Q: What does DFT-PBEsol give for tetragonal HfZr3O8 (hafnium zirconium oxide) (#115) (+3.6% [110]/[001] shear strain)?
A: The mean nearest-neighbour (NN) spacing is 2.068 Å, the minimum distance from Hf to its nearest neighbors is 2.058 Å and the longest Hf–neighbour distance in the first coordination sphere is 2.070 Å.

Q: What does DFT-PBE give for rhombohedral AgNiAsCl (#160) (+1.6% biaxial strain parallel to (0001), zero out-of-plane strain)?
A: The mean nearest-neighbour (NN) spacing is 2.480 Å, the minimum distance from Cl to its nearest neighbors is 2.493 Å and the longest Cl–neighbour distance in the first coordination sphere is 2.633 Å.